Calculated properties

orthorhombic AlGa$_5$Sb$_6$ [#21] by r²SCAN => lowest optical-branch frequency at the BZ center (negative for an imaginary mode) 57.90 1/cm, isotropic average of the lattice thermal conductivity tensor at 300 K 33.90 W/m-K, orientation-averaged phonon thermal conductivity at 300 K for isotopically pure material 34.56 W/m-K
orthorhombic AuLaSe$_2$ [#58] by PBEsol => lowest optical-branch frequency at the BZ center (negative for an imaginary mode) 11.50 1/cm, mean high-frequency relative permittivity 9.110, orientationally averaged refractive index in the long-wavelength limit 3.018
hexagonal MnB$_2$ [#194], same cell size and shape as WB$_2$ by r²SCAN => lowest optical-branch frequency at the BZ center (negative for an imaginary mode) 103.3 1/cm
D022 Al$_3$V, +2.25% [100]/[001] shear strain by PBEsol => lowest optical-branch frequency at the BZ center (negative for an imaginary mode) 220.3 1/cm
tetragonal W$_2$VZr [#123], same cell size and shape as NbVW$_2$ by PBEsol => lowest optical-branch frequency at the BZ center (negative for an imaginary mode) 95.08 1/cm, phonon-limited basal-plane resistivity at 300 K 14.42 micro-ohm cm, c-axis ρ$_e$-ph at 300 K 17.29 micro-ohm cm, electron-phonon interaction constant lambda 0.820, conduction-electron mean free path at 300 K 3.899 nm
orthorhombic Li$_2$CsSb [#59] by PBEsol => lowest optical-branch frequency at the BZ center (negative for an imaginary mode) 31.82 1/cm
orthorhombic Zn$_4$HgTe$_5$ [#44] by r²SCAN => lowest optical-branch frequency at the BZ center (negative for an imaginary mode) 25.98 1/cm, isotropic average of the lattice thermal conductivity tensor at 300 K 3.095 W/m-K, orientation-averaged phonon thermal conductivity at 300 K for isotopically pure material 3.143 W/m-K
rhombohedral VMgI$_4$ [#166], +1.2% uniaxial deformation along [11-20] by r²SCAN+D3(BJ) => lowest optical-branch frequency at the BZ center (negative for an imaginary mode) 17.04 1/cm